Calculated properties

At the r²SCAN+rVV10 level, a surface Hf atom (bonded to 2 F and 3 O, and to 2 F of the adsorbate; 0.8 Å below the adsorbate-free surface's top heavy atom) beside reacted F2 (split into 2 × F (on Hf)) on HfO2(001) (monoclinic, fluorinated, bridging F: 7.6 nm⁻²) (coverage 0.95 per nm²) (remark: one of several forms of this termination; the surface is metastable, as it has a lower form; other products may be lower) shows a shortest bond length Hf-F of 1.89 Å, a longest bond length Hf-F of 2.10 Å, a shortest bond length Hf-O of 2.11 Å, a longest bond length Hf-O of 2.27 Å and a bond length Hf-F (to the adsorbate) of 2.09 Å.